At the DFT-HSE06 level, the Va_C (q = 0) defect (site 4 of 6) in ordered Ta1.5Nb0.5VC3 in #156 (relative to the pure elements, supercell of 48 atoms) (remark: doubtful: it includes the strain energy of another functional's geometry) shows a defect formation energy of 0.03 eV.